Compound  Case  Functional  Remark  Result
gas-phase reaction ZrH → Zr + H  -  a collision-limit estimate on PBE0-D3(BJ)  not checked against measurements; spin-orbit coupling is treated only roughly; a ground state's spin is unsure  log10 of an upper bound on the high-pressure rate constant in s⁻¹ at 200 °C -15.6; log10 of an upper bound on the high-pressure rate constant in s⁻¹ at 300 °C -10.3; log10 of an upper bound on the high-pressure rate constant in s⁻¹ at 400 °C -6.5
the gas-phase reaction SeH(hmds) → SeH + hmds  hmds: bis(trimethylsilyl)amido  a collision-limit estimate on CCSD(T)//PBE0-D3(BJ)  not checked against measurements  log10 of an upper bound on the high-pressure rate constant in s⁻¹ at 200 °C -9.6; log10 of an upper bound on the high-pressure rate constant in s⁻¹ at 300 °C -4.7; log10 of an upper bound on the high-pressure rate constant in s⁻¹ at 400 °C -1.3
gas-phase reaction SiCl2(OH2) → SiCl2 + H2O  -  a collision-limit estimate on ωB97M(2)//PBE0-D3(BJ)  not checked against measurements  log10 of an upper bound on the high-pressure rate constant in s⁻¹ at 200 °C 11.9; log10 of an upper bound on the high-pressure rate constant in s⁻¹ at 300 °C 12.7
gas-phase reaction InH2(iPr) → InH2 + iPr  -  a collision-limit estimate on ωB97M(2)//PBE0-D3(BJ)  not checked against measurements  log10 of an upper bound on the high-pressure rate constant in s⁻¹ at 200 °C -7.3; log10 of an upper bound on the high-pressure rate constant in s⁻¹ at 300 °C -2.9; log10 of an upper bound on the high-pressure rate constant in s⁻¹ at 400 °C 0.2
gas-phase reaction SiCl3(OSiH3) → SiCl3 + OSiH3  -  a collision-limit estimate on PBE0-D3(BJ)  not checked against measurements  log10 of an upper bound on the high-pressure rate constant in s⁻¹ at 200 °C -39.9; log10 of an upper bound on the high-pressure rate constant in s⁻¹ at 300 °C -29.6; log10 of an upper bound on the high-pressure rate constant in s⁻¹ at 400 °C -22.4
gas-phase reaction Zr(CF3)(OMe)3 → Zr(OMe)3 + CF3  -  a collision-limit estimate on ωB97M(2)//PBE0-D3(BJ)  not checked against measurements  log10 of an upper bound on the high-pressure rate constant in s⁻¹ at 200 °C -14.9; log10 of an upper bound on the high-pressure rate constant in s⁻¹ at 300 °C -8.8; log10 of an upper bound on the high-pressure rate constant in s⁻¹ at 400 °C -4.5
gas-phase reaction InH2(NiPr2) → InH2 + NiPr2  -  a collision-limit estimate on CCSD(T)//PBE0-D3(BJ)  not checked against measurements  log10 of an upper bound on the high-pressure rate constant in s⁻¹ at 200 °C -10.9; log10 of an upper bound on the high-pressure rate constant in s⁻¹ at 300 °C -5.7; log10 of an upper bound on the high-pressure rate constant in s⁻¹ at 400 °C -2.1
gas-phase reaction Si(NMe2) → Si + NMe2  -  a collision-limit estimate on CCSD(T)//PBE0-D3(BJ)  not checked against measurements  log10 of an upper bound on the high-pressure rate constant in s⁻¹ at 200 °C -24.7; log10 of an upper bound on the high-pressure rate constant in s⁻¹ at 300 °C -17.4; log10 of an upper bound on the high-pressure rate constant in s⁻¹ at 400 °C -12.2
gas-phase reaction Zr(MeCp)(NH2)3 → Zr(MeCp)(NH2)2 + NH2  -  a collision-limit estimate on ωB97M(2)//PBE0-D3(BJ)  not checked against measurements  log10 of an upper bound on the high-pressure rate constant in s⁻¹ at 200 °C -25.2; log10 of an upper bound on the high-pressure rate constant in s⁻¹ at 300 °C -17.6; log10 of an upper bound on the high-pressure rate constant in s⁻¹ at 400 °C -12.2
gas-phase reaction TaCl4(OAc) → TaCl4 + OAc  -  a collision-limit estimate on ωB97M-V//PBE0-D3(BJ)  not checked against measurements  log10 of an upper bound on the high-pressure rate constant in s⁻¹ at 200 °C -25.5; log10 of an upper bound on the high-pressure rate constant in s⁻¹ at 300 °C -17.6; log10 of an upper bound on the high-pressure rate constant in s⁻¹ at 400 °C -12.0
gas-phase reaction GeCl3(Me-amd) → GeCl3 + Me-amd  Me-amd: N,N'-dimethylacetamidinato  a collision-limit estimate on ωB97M-V//PBE0-D3(BJ)  not checked against measurements; unsure, as CCSD(T) disagrees  log10 of an upper bound on the high-pressure rate constant in s⁻¹ at 200 °C -15.0; log10 of an upper bound on the high-pressure rate constant in s⁻¹ at 300 °C -8.9; log10 of an upper bound on the high-pressure rate constant in s⁻¹ at 400 °C -4.6
gas-phase reaction YCl2(NEtMe) → YCl2 + NEtMe  -  a collision-limit estimate on ωB97M-V//PBE0-D3(BJ)  not checked against measurements  log10 of an upper bound on the high-pressure rate constant in s⁻¹ at 200 °C -21.4; log10 of an upper bound on the high-pressure rate constant in s⁻¹ at 300 °C -14.2; log10 of an upper bound on the high-pressure rate constant in s⁻¹ at 400 °C -9.2
gas-phase reaction TiEt(OMe)3 → TiEt(OMe)2 + OMe  -  a collision-limit estimate on ωB97M-V//PBE0-D3(BJ)  not checked against measurements; unsure, as CCSD(T) disagrees  log10 of an upper bound on the high-pressure rate constant in s⁻¹ at 200 °C -25.9; log10 of an upper bound on the high-pressure rate constant in s⁻¹ at 300 °C -17.9; log10 of an upper bound on the high-pressure rate constant in s⁻¹ at 400 °C -12.3
gas-phase reaction Ti(OH)(OMe)3 → Ti(OH)(OMe)2 + OMe  -  a collision-limit estimate on CCSD(T)//PBE0-D3(BJ)  not checked against measurements  log10 of an upper bound on the high-pressure rate constant in s⁻¹ at 200 °C -24.7; log10 of an upper bound on the high-pressure rate constant in s⁻¹ at 300 °C -17.0; log10 of an upper bound on the high-pressure rate constant in s⁻¹ at 400 °C -11.5
the gas-phase reaction LaCl3(thf) → LaCl3 + THF  thf: tetrahydrofuran  a collision-limit estimate on PBE0-D3(BJ)  not checked against measurements  log10 of an upper bound on the high-pressure rate constant in s⁻¹ at 200 °C 4.8; log10 of an upper bound on the high-pressure rate constant in s⁻¹ at 300 °C 7.2; log10 of an upper bound on the high-pressure rate constant in s⁻¹ at 400 °C 8.8
the gas-phase reaction Ta(NtBu)(OH)3 → Ta(NtBu)(OH)2 + OH  -  a collision-limit estimate on PBE0-D3(BJ)  not checked against measurements  log10 of an upper bound on the high-pressure rate constant in s⁻¹ at 200 °C -36.5; log10 of an upper bound on the high-pressure rate constant in s⁻¹ at 300 °C -26.8; log10 of an upper bound on the high-pressure rate constant in s⁻¹ at 400 °C -19.9